Computed values

Compound  System  Theory  Remark  Result
a free-standing (011) film of 8 cation layers cut from polar orthorhombic (Pca21) HfO2  polar axis c, with 2 H2O taken up on each face per 37 Å² cell  r²SCAN+rVV10  this method missed its lab check; includes the effect of the field from its faces' net charge; rough, as the bare film leaves this phase  energy change from the bare film (per H2O taken up, negative if favorable) -1.434 eV
a free-standing (011) film of 8 cation layers cut from polar orthorhombic (Pca21) ZrO2  polar axis c, with 2 H2O taken up on each face per 38 Å² cell  r²SCAN on r²SCAN+rVV10 geometries  the same calculation in r2SCAN+rVV10 missed its lab check; includes the effect of the field from its faces' net charge; it may have no barrier to the lower form; rough, as the bare film leaves this phase; only metastable  energy change from the bare film (per H2O taken up, negative if favorable) -1.117 eV
Pca2_1 Hf<sub>0.5</sub>Zr<sub>0.5</sub>O<sub>2</sub> (011) slab in vacuum (8 cation layers)  polar axis c, Hf and Zr in alternate planes, with 2 × (F⁻ added on the positive face and O replaced by F on the negative face) per 37 Å² cell, faces named by its polarization as cut  one-shot HSE06 on r²SCAN+rVV10 orbitals and geometries  not checked against measurements; the film left that phase as it relaxed, and what it became depends on the search; rough, as the bare film leaves this phase  energy change from the bare film (per pair of charges put on the faces, taking up HF and giving off H2O, negative if favorable) -1.417 eV